A complex of an oxygen self-interstitial and yttrium incorporated on the aluminum sublattice (O<sub>i</sub>–Y<sub>Al</sub>) in sapphire (Al<sub>2</sub>O<sub>3</sub>) (charge +1, spin 1/2, about C1 symmetry, nucleus: O with 3 Al at 1.82 to 1.95 Å and 1 Y at 2.08 Å, 2.38 Å from the atom with the most spin) was studied in PBEsol on HSE06 geometries, where its isotropic ¹⁷O hyperfine coupling a equals -4.33 MHz, its axial ¹⁷O hyperfine coupling b (A∥ = a + 2b) equals -6.35 MHz, its quadrupole coupling eQVzz/h of ¹⁷O equals 2.73 MHz and its net spin on the atom (in its Voronoi cell) equals 0.035 electrons. Within HSE06, Sr on Hf's site next to Ta on Hf's site in monoclinic HfO2 (P21/c) (charge 0, spin 1/2, about C1 symmetry, nucleus: O with 1 O at 2.08 Å and 4 Hf at 2.19 to 2.46 Å, 2.08 Å from the atom with the most spin) is found to have an isotropic ¹⁷O hyperfine coupling a of -81.2 MHz, an axial ¹⁷O hyperfine coupling b (A∥ = a + 2b) of -69.0 MHz, a quadrupole coupling eQVzz/h of ¹⁷O of -6.36 MHz, a field-gradient asymmetry η of 0.05, a net spin on the atom (in its Voronoi cell) of 0.421 electrons and a net s spin on the atom (in its PAW sphere) of 0.013 electrons. Cl on O's site next to Ta on Zr's site in monoclinic ZrO2 (P21/c) (charge +1, spin 1/2, on the O site with 3 Zr at a mean 2.09 Å, about C1 symmetry, nucleus: O with 2 Zr at 2.08 to 2.11 Å and 1 Ta at 2.10 Å, 2.1 Å from the atom with the most spin) was studied in PBEsol on HSE06 geometries, where its isotropic ¹⁷O hyperfine coupling a equals 3.43 MHz, its axial ¹⁷O hyperfine coupling b (A∥ = a + 2b) equals -3.69 MHz, its quadrupole coupling eQVzz/h of ¹⁷O equals -2.27 MHz and its net spin on the atom (in its Voronoi cell) equals 0.048 electrons. A complex of a hydrogen interstitial and titanium incorporated on the hafnium sublattice (H<sub>i</sub>–Ti<sub>Hf</sub>) in ordered Hf<sub>0.5</sub>Zr<sub>0.5</sub>O<sub>2</sub> (No. 7) (polar orthorhombic phase, Hf and Zr in alternate (001) planes, charge -2, spin 1/2, about C1 symmetry, nucleus: O with 2 Zr at 2.10 to 2.22 Å, 1 Ti at 2.14 Å and 1 Hf at 2.25 Å, 2.14 Å from the atom with the most spin) was studied in DD-PBE0 on HSE06 geometries, where its isotropic ¹⁷O hyperfine coupling a equals 2.43 MHz, its axial ¹⁷O hyperfine coupling b (A∥ = a + 2b) equals -1.20 MHz, its quadrupole coupling eQVzz/h of ¹⁷O equals -1.62 MHz and its net spin on the atom (in its Voronoi cell) equals 0.006 electrons. Platinum incorporated on the magnesium sublattice (Pt<sub>Mg</sub>) in periclase (MgO) (charge 0, spin 1, about Oh symmetry, nucleus: O with 5 Mg at 2.02 to 2.12 Å and 1 Pt at 2.23 Å, 2.23 Å from the atom with the most spin, mean of 6 alike) was studied in PBEsol on HSE06 geometries, where its isotropic ¹⁷O hyperfine coupling a equals -37.0 MHz, its axial ¹⁷O hyperfine coupling b (A∥ = a + 2b) equals -9.47 MHz, its quadrupole coupling eQVzz/h of ¹⁷O equals -3.13 MHz and its net spin on the atom (in its Voronoi cell) equals 0.114 electrons.